DFT results

Calculations on a N–N defect pair (N_O–N_O) in baddeleyite (ZrO2) (charge +3, spin 1/2, on the O site with 3 Zr at a mean 2.09 Å and the O site with 3 Zr at a mean 2.09 Å, about C1 symmetry, nucleus: Zr with 5 O at 2.01 to 2.13 Å and 2 N at 2.30 to 2.36 Å, 2.3 Å from the atom with the most spin) with PBEsol on HSE06 geometries (remark: the isotropic part is numerically unsure by about 3 MHz; the isotropic part lacks core polarization) yield a ⁹¹Zr Fermi contact term A_iso of 20.5 MHz.
With r2SCAN on HSE06 geometries, we obtain for a La–Ti defect pair (La_Hf–Ti_Hf) in ordered Hf0.5Zr0.5O2 (space group No. 7) (polar orthorhombic phase, Hf and Zr in alternate (001) planes, charge 0, spin 1/2, about C1 symmetry, nucleus: Zr with 7 O at 2.03 to 2.24 Å, 3.21 Å from the atom with the most spin) (remark: hardly checked against measurements for such a metal; a lower, rearranged state exists; the isotropic part is numerically unsure by about 3 MHz; the isotropic part lacks core polarization; in a test radical the isotropic part was over 25% off the all-electron value) a ⁹¹Zr Fermi contact term A_iso of 3.17 MHz.